Computed values

gas-phase dissociation CrO2(OH)(OtBu) → CrO2(OtBu) + OH | B2GP-PLYP-D3(BJ)//ωB97X-D3(BJ) (remark: not checked against measurements; the double hybrid and the other functionals disagree; spin-contaminated) | ΔE_diss(0 K) 6.10 eV
Mo3Si [Pm-3n], interstitial Na | RPBE on r²SCAN geometries (remark: not checked against measurements) | solution energy of Na relative to bulk Na 9.44 eV
CH3CH2CH2CH3(ads) → CH3CH2CH2CH2(ads) + H(ads) on HfSi(210) (Si termination, b < c < a setting) | harmonic transition-state theory on RPBE//rev-vdW-DF2 (remark: the reactant is unbound in this method, so this means little) | log10(kf/s⁻¹) at 200 °C 0.2 | log10(kf/s⁻¹) at 300 °C 2.3 | log10(kf/s⁻¹) at 400 °C 3.7
MoF5(ads) → MoF4(ads) + F(ads) on tetragonal MoSi2(112) (Si termination, F precoverage 14.5 nm⁻²), supercell area of 1.24 nm² | optB88-vdW//rev-vdW-DF2 (remark: the same calculation in rev-vdW-DF2 missed its lab check on clean surfaces' barriers; the surface itself rearranges; the layer rearranges into a lower form than its reference; an adsorbed state may be short-lived; it may split as it lands; the layer has a lower arrangement that the search missed; counts from the reactant's rearranged layer; the top may be too high, as its layer is in a higher form than the reactant's; may include a further rebuilding of the surface) | forward barrier Ea,fwd, referenced to the adsorbed reactant 1.56 eV
amorphous In-Ga-Zn oxide (In:Ga:Zn = 1:4:1), O atom (bonded to 3 Ga; 2.72 Å from the defect) at an O vacancy holding two H (charge +2; as one H on metal and a hydroxyl; the missing O was bonded to 2 Ga and 1 Zn; nearest metals Ga at 1.9 Å, Ga at 2.2 Å, Zn at 2.6 Å, Ga at 3.0 Å and Ga at 3.6 Å) | HSE06 on r²SCAN geometries (remark: such values missed their lab check; a learned potential made the glass) | ¹⁷O QCC (C_Q) 6.13 MHz
amorphous mixed oxide of indium, gallium and zinc in the atomic proportions 3:2:1, O atom (bonded to 2 In and 2 Ga; 2.82 Å from the defect) at an O vacancy holding two H (charge 0; as two H on metals; the missing O was bonded to 2 In, 1 Ga and 1 Zn; nearest metals Zn at 1.7 Å, Ga at 2.0 Å, In at 2.8 Å, In at 2.8 Å and In at 3.2 Å) | DFT-r2SCAN (remark: such values missed their lab check; a learned potential made the glass; includes a lasting rearrangement of the glass) | ¹⁷O QCC (C_Q) 4.98 MHz | electric field gradient asymmetry parameter 0.26
a shorted capacitor of tetragonal (P4mm) PbZr0.5Ti0.5O3 (001) between Al(001) electrodes, 16 cation planes thick, ending in (Zr,Ti)O2 below and PbO above, ordered alloy, fcc Al strained to fit the film, abrupt single-domain model, polarized toward the top interface | RPBE on r²SCAN+rVV10 geometries (remark: the same calculation in HSE06 missed its lab check; an electrode reconstructed; carriers spilled into the film in r2SCAN+rVV10, so barriers and fields reflect a pinned band edge, not the interface) | electron injection barrier at the electrode from which the polarization points away -0.20 eV | electron Schottky barrier height with polarization pointing toward the interface 0.68 eV | EF − EV at the interface that the polarisation points away from 2.68 eV | hole Schottky barrier height with polarization pointing toward the interface 1.80 eV
(0001) surface of AlN with an F : top-Al ratio of 3 : 4, loaded with 1.0 HF/nm², reaction HF(g) → HF(surface, split or whole), 1.00 nm² supercell | (RPA+rSE)@PBEsol//r²SCAN+rVV10 (remark: not checked against measurements; a rebuilt layer, which a real surface needn't reach; the polar slab has an unscreened field) | ΔEr averaged over coverage from 0 to this value -1.61 eV
the reaction CHCHCCHCHCHCO* → CHCHCHCCHCH* + CO* on Rh(100) | r²SCAN+rVV10//rev-vdW-DF2 (remark: the same calculation in rev-vdW-DF2 missed its lab check) | forward barrier Ea,fwd, referenced to the adsorbed reactant 0.98 eV
bixbyite In2O3, Cd on the In site, charge +1, spin 1, on the In site with 6 O at a mean 2.19 Å, about C2 symmetry, nucleus: In with 6 O at 2.15 to 2.27 Å, 2.27 Å from the atom with the most spin, mean of 2 alike | DFT-HSE06 (remark: a lower, rearranged state exists; the isotropic part lacks core polarization) | Fermi contact hyperfine parameter a of ¹¹⁵In -40.4 MHz | ¹¹⁵In dipolar hyperfine coupling T (A∥ = A_iso + 2T) -0.72 MHz
germanium (100)-(2×1) surface passivated with one OH and one H per dimer, OH groups in a line on one side of the dimer row, reaction O-H* + AlMe3 → O-AlMe2* + CH4 (first ligand exchange), 1.28 nm² supercell | ωB97M-V//r²SCAN+rVV10 with a CCSD(T) cluster correction (remark: r2SCAN+rVV10 missed its lab check on barriers) | forward reaction barrier from the adsorbed state 1.00 eV | ΔE‡ measured from the infinitely separated reactants -0.50 eV | energy barrier of the reverse surface reaction, from adsorbed products 2.24 eV
SiH3(NMe2) adsorbed on bare diamond(100), with symmetric dimers (2×1), coverage 0.99 per nm², intact | r²SCAN+rVV10 (remark: this method missed its lab check; a lower magnetic state wasn't used; at best metastable, as a reacted form is lower in r2SCAN+rVV10) | electronic adsorption energy ΔE_ads, exothermic negative -0.56 eV
zinc-blende InAs, Zn interstitial, in the q = +2 charge state | PBEsol (partly with r²SCAN force constants) + T-matrix (remark: not checked against measurements; the defect's scattering is probably a little low; a charged defect's resonance can depend on the cell's size; the host's gap nearly or wholly closes in this functional) | minimum resonant phonon-scattering frequency, sharp or broad, from the phase shifts δ(ω) 2.2 THz
amorphous mixed oxide of indium, gallium and zinc in the atomic proportions 2:1:2, O atom (neighbours Zn at 2.01 Å (which has 4 O), In at 2.03 Å (4 O), In at 2.10 Å (5 O)), melt-quench model no. 6, without defects | LAK ΔSCF on r²SCAN geometries (remark: not checked against measurements; a learned potential made the glass) | O 1s core-level binding energy shift relative to the O average in the defect-free film -0.48 eV
amorphous InZnO_x (In/Zn = 5/1), In atom (bonded to 6 O at 2.12 to 2.30 Å), melt-quench model no. 6, without defects | LAK on r²SCAN geometries (remark: such values missed their lab check, which had only other elements; a learned potential made the glass) | ¹¹⁵In nuclear quadrupole coupling constant (C_Q) 121 MHz
amorphous In-Ga-Zn oxide (In:Ga:Zn = 1:1:4), O atom (bonded to 2 Ga and 2 Zn; 2.59 Å from the defect) at interstitial H (charge -1; as a hydroxyl; nearest metals Ga at 2.4 Å, Ga at 2.6 Å, Ga at 2.6 Å, Zn at 2.7 Å and Zn at 2.8 Å) | DFT-r2SCAN (remark: not checked against measurements; a learned potential made the glass; it may ionize in a larger cell; metals trap two of the electrons, and in HSE06 such forms are almost never as stable as charge +1; includes a lasting rearrangement of the glass; without the cell's charged background, about 0.2 eV higher per unit of positive charge; with the core hole its sign may differ) | ΔEB(O 1s, initial state) with respect to the pristine-film O average 0.45 eV | initial-state O 1s core-level binding energy shift relative to the same atom in the defect-free structure 0.52 eV
monoclinic HfO2 [P21/c], Ba on Hf's site next to Nb on Hf's site, in its lowest form at each charge | DD-r²SCAN (remark: not checked against measurements) | (−/2−) thermodynamic transition level above the valence band edge 4.64 eV | pressure dependence of the (-1/-2) level above EV, d(ET − EV)/dP 12 meV/GPa | ∂(E_CBM − ε(-1/-2))/∂P -4 meV/GPa
strontium- and tin-codoped wurtzite GaN, with 16.7% and 16.7% of cation sites occupied, respectively, unstressed, disorder represented by a single Ga32Sr8Sn8N48 quasirandom cell | r²SCAN+rVV10 | mean Bader net atomic charge on gallium 1.63 e | mean Bader net atomic charge on strontium 1.45 e | mean Bader net atomic charge on tin 1.98 e | mean Bader net atomic charge on nitrogen -1.66 e
Al3Ru2 [I4/mmm], unsupported 1.43-nm-thick nanosheet with (001) faces, made, 10-atomic-layer slab, both surfaces Al-terminated, unrelaxed spacing of 1.26 Å to the subsurface Ru layer, T = 300 K, transport along [010] | RPBE on rescaled r²SCAN geometries (remark: not checked against measurements) | ballistic Landauer conductance per width 8.97 G₀/nm | area-normalized ballistic conductance 0.480 ×10¹⁵ S/m² | ballistic conductance per unit area relative to bulk 1.01 | σ/σ_bulk (same constant τ) 1.11
gaseous Rh(OAc), name: (acetato)rhodium | G0W0@ωB97X-D3(BJ)//ωB97X-D3(BJ) (remark: not checked against measurements) | IE of occupied level 19, numbered from the top with degenerate levels merged 32.4 eV
glassy Ga2O3, H atom (neighbours Ga at 1.51 Å (which has 3 O); nearest O at 2.29 and 2.63 Å) at an O vacancy holding one H (charge +1; as H on metal; the missing O was bonded to 3 Ga; nearest metals Ga at 1.6 Å, Ga at 2.8 Å, Ga at 3.0 Å, Ga at 3.1 Å and Ga at 3.3 Å) | DFT-r2SCAN (remark: such values missed their lab check, which had only other elements; a learned potential made the glass) | ²H quadrupole coupling constant C_Q 0.092 MHz | electric field gradient asymmetry parameter 0.07
a free-standing (001) film of 6 cation layers cut from monoclinic (P21/c) ZrO2, with 3 H2O taken up on each face per 27 Å² cell | HSE06 on r²SCAN+rVV10 geometries (remark: this method missed its lab check; sensitive to the arrangement of H; the k-mesh can miss a band edge) | E_vac − E_VBM(bulk) averaged over both surfaces 6.81 eV
the aqueous cleavage of the Si-O bond of Si(CH3)(OH)2-OSiH3 (a cluster model of a low-k organosilicate) by H3PO4 with H3O⁺, 3 further explicit waters, etchant at 1 mol/L, its parts already together, associative path | r²SCAN-D4/SMD//B3LYP-D4 (remark: this method missed its lab check) | Gibbs energy of activation at 25 °C taken as the largest increase from the reactants or any preceding minimum 76.6 kJ mol⁻¹ | log10 of the Eyring rate constant per bond (s⁻¹) at 25 °C and 1 M preassociated etchant -0.6
amorphous InZnO_x (In/Zn = 1/5), In atom (with a share of the trapped electrons; neighbours O at 2.06, 2.15 and 2.33 Å; nearest metal Zn at 2.61 Å; 5.18 Å from the defect) at interstitial H (charge -1; as a hydroxyl; nearest metals Zn at 2.3 Å, Zn at 2.3 Å, Zn at 2.5 Å, Zn at 2.5 Å and In at 2.6 Å) | DFT-r2SCAN (remark: a learned potential made the glass; it may ionize in a larger cell; metals trap two of the electrons, and in HSE06 such forms are almost never as stable as charge +1) | change in s-orbital occupation in the atomic sphere relative to the same atom in the defect-free structure 0.17